Simulation summary

Q: What does PBEsol on r²SCAN+rVV10 geometries give for a wurtzite-phase Al$_{0.67}$Sc$_{0.33}$N(0001) layer between two aluminum (111) contacts held at the same potential (10-cation-layer monodomain film, zigzag-chain ordering of the minority cation, abrupt interfaces, face-centered cubic aluminum strained to match) (remark: the same calculation in r2SCAN+rVV10 missed its lab check; an electrode reconstructed; includes any change in the interface's bonding)?
A: The change in electron barrier height on polarisation reversal (pointing away from the electrode minus towards it) is -0.13 eV.

Task: estimate the LDA on r²SCAN+rVV10 geometries result for a shorted capacitor of polar (Pca21) Hf0.5Zr0.5O2 (111) between Ir(111) electrodes (6 cation planes thick, ordered alloy, fcc Ir strained to fit the film, abrupt single-domain model, polarization counted from cubic fluorite) (remark: the same calculation in r2SCAN+rVV10 missed its lab check; includes any change in the interface's bonding).
Answer: change in electron barrier height on polarisation reversal (pointing away from the electrode minus towards it) -0.12 eV